First-principles data

According to r2SCAN-D4//ωB97X-D3(BJ), the gas-phase dissociative electron attachment e⁻ + SnMe3(tBu) → SnMe2(tBu)⁻ + CH3 (remark: not checked against measurements) has a thermochemical threshold energy at 0 K of 1.05 eV.
According to r2SCAN-D4//ωB97X-D3(BJ), gaseous RhBr2 (name: rhodium dibromide) (remark: the doublet is spin-contaminated, so the true gap may differ much) has an electronic energy of the doublet relative to the quartet of 0.26 eV.
According to r2SCAN meta-GGA, Zn at the Σ7 (321)[-111] symmetric tilt grain boundary in fcc Cu (one solute atom per 0.96 nm²) (remark: only its sign was checked against measurements) has a Rice-Wang change in the work of separation per solute atom (negative if embrittling) (solute at its most stable site on either fracture surface) of -0.19 eV and a change in the work of separation per area (solute at its most stable site on either fracture surface) of -0.03 J/m².
At the LAK on r2SCAN geometries level, a Zn atom (bonded to 4 O; 3.56 Å from the defect) at interstitial H (charge -1; as H on metal; nearest metals In at 1.8 Å, Zn at 1.9 Å, In at 2.7 Å, Zn at 2.8 Å and Zn at 3.6 Å) in non-crystalline In–Ga–Zn oxide with [In]:[Ga]:[Zn] = 5:1:3 (remark: such values missed their lab check; a learned potential made the glass; usually not the lowest form at this charge) shows a quadrupole coupling C_Q of ⁶⁷Zn of -20.7 MHz.
At the r2SCAN meta-GGA level, a Zn atom (bonded to 5 O; 2.44 Å from the defect) at interstitial H (charge +1; as a hydroxyl; nearest metals Ga at 2.2 Å, Zn at 2.4 Å, Zn at 2.5 Å, Zn at 2.6 Å and Ga at 2.7 Å) in amorphous Ga-Zn oxide (Ga:Zn = 1:1) (remark: such values missed their lab check; a learned potential made the glass) shows a quadrupole coupling C_Q of ⁶⁷Zn of 12.3 MHz and a field-gradient asymmetry η of 0.77.
According to rev-vdW-DF2, C5H5 adsorbed on Pt(111) (cell cross-section 1.29 nm^2) has a work function (3.1 per nm²) of 3.54 eV and a mean Bader charge per adsorbate (3.1 per nm²) of -0.09 e.
At the r2SCAN+rVV10 level, lone tantalum atom on a free-standing one-layer 1H-MoS2 membrane with a top-side S vacancy dimer (at its adsorption site for approach from above) shows a Bader charge of Ta of 1.00 e, a Hirshfeld moment of Ta of 0.10 μB, a net spin moment of 1 μB, a shortest Ta-Mo distance of 2.48 Å and a shortest Ta-S distance of 2.54 Å.
According to ωB97M-V/SMD//B3LYP-D4, the aqueous-phase hydrolysis of the Si-O linkage by H3O⁺ in the Si(OH)3-OSiH3 cluster representing SiO2 (1 further explicit water, etchant at 1 mol/L, associative path) (remark: this method missed its lab check; with so few waters the separated reactants lie too high, so the etchant seems too reactive) has a Gibbs energy barrier at 25 °C (largest rise from the reactants or any minimum reached first) of 75.3 kJ/mol, a log10 of the Eyring rate per bond in s⁻¹ (25 °C, 1 mol/L of etchant) of -0.4 and a log10 of the second-order Eyring rate constant per bond in L mol⁻¹ s⁻¹ (25 °C, dilute limit) of -0.4.
At the RPBE level, the Ti surface vacancy on FeB-structured TiSi(001) with mixed Si–Ti termination (ideal bulk truncation, energetically most favorable termination) (remark: not checked against measurements; uses lower magnetic states in which it wasn't relaxed; this ideal face wouldn't be stable in equilibrium) shows an effective formation energy (against the bulk, stoichiometric crystal at 300 °C) of 0.78 eV.
According to PBEsol + harmonic transition-state theory on rescaled r2SCAN geometries and vibrations, Cl_i migration in cubic ZrN (Fm-3m, No. 225) (host N pushed off its site and replaced by Cl in the relaxed initial state) (remark: not checked against measurements; the small cell strains the interstitial, raising its energy; the small cell strains the saddle, raising its energy; most of the impurity would be trapped at vacancies, so a measured diffusivity would be lower) has a log10 of the diffusivity in m²/s (100 °C) of -36.6, a log10 of the diffusivity in m²/s (400 °C) of -23.5, a log10 of the diffusivity in m²/s (800 °C) of -17.4, an activation energy of diffusion (Arrhenius slope at 400 °C) of 2.18 eV and a log10 of the diffusion prefactor D0 in m²/s (400 °C) of -7.1.
At the r2SCAN+rVV10 level, the reaction Ge-O + H2 → Ge-H + H-O of one molecule with one Ge-O bond in GeO2 (amorphous) (minimum over the sampled bonds of this type) (remark: this method missed its lab check on reaction energies; a learned potential made the glass; reducing the cations instead may be far more favourable) shows a reaction energy (from the free gas and the empty glass, negative if favourable) of -0.76 eV.
At the r2SCAN meta-GGA level, an O atom (bonded to 2 In, 1 Ga and 1 Zn; to 2 In and 1 Zn without the defect; 2.82 Å from the defect) at an O vacancy holding two H (charge +2; as one H on metal and a hydroxyl; the missing O was bonded to 3 In and 1 Zn; nearest metals In at 2.1 Å, In at 2.1 Å, In at 2.6 Å, Zn at 2.7 Å and Ga at 3.2 Å) in amorphous InGaZnO4 quenched at 3 K/ps (remark: not checked against measurements; a learned potential made the glass; without the cell's charged background, about 0.2 eV higher per unit of positive charge; with the core hole its sign may differ) shows an initial-state O 1s binding-energy shift (relative to its element's mean in the defect-free film) of 0.05 eV and an initial-state O 1s binding-energy shift (relative to the same atom without the defect) of 0.08 eV.
At the RPBE//rev-vdW-DF2 level, the reaction Ir(C2H4)2Cp(g) + 9 HCOOH(g) → Ir(s) + 18 CO(g) + 31/2 H2(g) (remark: this method missed its lab check, putting depositions too far uphill) shows an electronic reaction energy of 18.02 eV, a reaction free energy with each gas at 1 bar (200 °C) of -1.35 eV, a reaction free energy with each gas at 1 bar (300 °C) of -4.57 eV and a reaction free energy with each gas at 1 bar (400 °C) of -7.81 eV.
At the transition-state theory on r2SCAN+rVV10 level, the reaction Si-O + HF → Si-F + H-O of one molecule with one Si-O bond in borosilicate glass (BSG) with 4 B atoms per 15 Si atoms (Si30B8O72 cell) (single 1.63 Å bond picked for low TS energy, attacked Si 4-fold coordinated by O, leaving O 2-fold coordinated by Si, bond angle at that O 133°) (remark: not checked against measurements; the glass is a bond-switching model; no tunnelling or back reaction) shows a log10 of the prefactor in s⁻¹ (including the zero-point term, 25 °C) of 13.2, a log10 of the rate constant in s⁻¹ (once the molecule is beside the bond, 400 °C) of 4.2, a log10 of the rate per bond in s⁻¹ (in equilibrium with the gas at 1 bar, 400 °C) of 1.4, a log10 of the prefactor in s⁻¹ (including the zero-point term, 400 °C) of 12.4, a log10 of the rate constant in s⁻¹ (once the molecule is beside the bond, 900 °C) of 7.5 and a log10 of the rate per bond in s⁻¹ (in equilibrium with the gas at 1 bar, 900 °C) of 3.2.
According to PBE0-D3(BJ), the gas-phase reaction Nb(OiPr)5 → NbH(OiPr)4 + Me2CO has a magnitude of the transition state's imaginary frequency of 83 cm-1, a C-H distance in the transition state (breaking bond) of 2.207 Å, a Nb-O distance in the transition state (breaking bond) of 2.393 Å and a Nb-H distance in the transition state (forming bond) of 1.826 Å.
According to DFT-LDA, polar orthorhombic (Pca21) Hf0.25Zr0.75O2 with Y on 12.5% of the cation sites and compensating vacancies on 3.12% of the O sites (stress-free, one quasi-random Zr21Hf7Y4O62 cell) (remark: not checked against measurements; a more distorted form of the stress-free polar phase is lower) has a mean optical permittivity of 5.23.
At the r2SCAN with HSE06 band edges level, a Mo interstitial in t-HfO2 (remark: a lower state may be missing; less sure for a partly filled d or f shell; an unsure finite-size correction; the host's gap may be too narrow) shows a transition level above valence band (+4/+3) of 2.68 eV, a transition level below conduction band (+4/+3) of 3.68 eV, a transition level above valence band (+3/+2) of 2.92 eV and a transition level below conduction band (+3/+2) of 3.44 eV.
According to rev-vdW-DF2, the reaction CH3C(C)C(CH)O* → CH3C(C)CO* + CH* on Ru(0001) (remark: this method missed its lab check) has an activation barrier from the adsorbed reactant of 0.42 eV.
According to LC-ωPBE-D3(BJ)/SMD//B3LYP-D4, hydrolysis of the Si–Sn bond in the SiGeSn cluster model Si(OH)3-SnH3 by H2O in aqueous solution (associative route in pure H₂O, 3 explicit waters in addition to the reactants) (remark: this method missed its lab check) has a Gibbs energy of the third intermediate relative to the separated reactants (with the bond broken and a new group on the center, 25 °C) of 67.9 kJ/mol, a Gibbs energy of the fourth transition state relative to the separated reactants (Si-O breaks and H transfer, 25 °C) of 82.1 kJ/mol, a Gibbs energy of the fourth intermediate relative to the separated reactants (with the bond broken and a new group on the center, 25 °C) of 35.5 kJ/mol, a Gibbs energy of the fifth transition state relative to the separated reactants (H transfer, 25 °C) of 32.3 kJ/mol and a Gibbs energy of the product complex relative to the separated reactants (25 °C) of -73.5 kJ/mol.
According to r2SCAN meta-GGA, a freestanding 0.82 nm (110) film of cubic RuSi (Pm-3m, No. 221) (thickness of 4 atomic planes) (remark: not checked against measurements) has an excess energy over the bulk crystal (0 K) of 0.323 eV/atom and an excess energy per nominal surface area (0 K) of 1.72 J/m².
At the ωB97M(2)//PBE0-D3(BJ) level, the gas-phase reaction Al(CH3CH(CH2)CH3)2(CH2CHCH2) → Al(CH3CH(CH2)CH3)2 + CH2CHCH2 (remark: not checked against measurements) shows a reaction enthalpy at 298 K of 292.3 kJ/mol.
According to B2GP-PLYP-D3(BJ)//ωB97X-D3(BJ), gas-phase GaH⁺ production via e⁻ + GaH(OH) → GaH⁺ + OH + 2e⁻ (remark: not checked against measurements) has a thermochemical threshold energy at 0 K of 11.33 eV.
According to r2SCAN+rVV10, the reaction SiHCl3(g) → SiHCl2* + Cl* (dissociative adsorption) at the two atoms of one dimer (bare Si and bare Si) on H-terminated Si(001)-(2×1) apart from the reaction site, with one P atom in the nearest equivalent top-layer site not bonded to the reaction site (H-free P, 2.36 nm² cell) (remark: not checked against measurements) has an adsorption energy before reaction (negative if bound) of -0.38 eV and a reaction energy (from the separated reactants to the product) of -2.42 eV.
According to r2SCAN+rVV10, one CH4 molecule in amorphous silicon oxycarbide with 9% C and no H (modelled as Si42C10O64) (at one cell's bottleneck, in a ring of 12 Si, 1 C and 11 O atoms, centred 2.7 Å from the nearest atom of the undisturbed glass, closest contact H to O 2.16 Å) (remark: not checked against measurements; the glass is a bond-switching model) has a barrier to permeation (highest point of the easiest path through the glass, relative to the free gas) of 0.00 eV, a barrier to diffusion (highest point of the easiest path through the glass, relative to the lowest site) of 0.33 eV and a zero-point correction to the barrier to permeation of 0.07 eV.